DFT results

monoclinic SnGeBi4Te8 in No. 8
functional: DFT-LDA
remark: doubtful: the gap is so narrow that the bands may be inverted
CBM effective mass: 0.09 m₀

TiNiGe2, (110) surface slab, about 10 Å thick (on the ordered crystal's own axes), with Ir for the outermost Ni
functional: DFT (PBE)
average nearest-neighbor distance ⟨d_NN⟩: 2.475 angstrom
thickness excluding van der Waals radii: 8.166 angstrom
distance from a substituted site to the nearest host atom in the film: 2.418 angstrom

Hf2Zr4C3N3 in C2/m, (100) surface, 4.9 Å film
functional: DFT (PBE)
average nearest-neighbor distance ⟨d_NN⟩: 2.236 angstrom
film thickness (nucleus to nucleus): 3.283 angstrom
minimum atomic pair distance r_min: 2.174 angstrom

Ni2B in I4/mcm, (101) surface, 6.5 Å film
functional: DFT (PBE)
average nearest-neighbor distance ⟨d_NN⟩: 2.026 angstrom
film thickness (nucleus to nucleus): 5.246 angstrom
minimum atomic pair distance r_min: 1.960 angstrom